Formula & Space group & Theory & Result \\
\hline
monoclinic Cs3InO3 & P21/c, monoclinic & r2SCAN+rVV10 & electron mass (along b) 0.38 m_e; electron mass (at 6° from the normal to the ab plane) 0.40 m_e; electron mass (at 6° from a) 0.44 m_e \\
BaRhF5 & C2/c & r2SCAN & mean electron effective mass 1.50 electron masses \\
La3RhNTe & P21/m & r2SCAN+rVV10 & permittivity at 633 nm (ε1) 10; permittivity at 633 nm (ε2) 6.9 \\
tetragonal MnPd5Cu2 & I4/mmm, tetragonal & r2SCAN & volume 14.1 Å³ per atom \\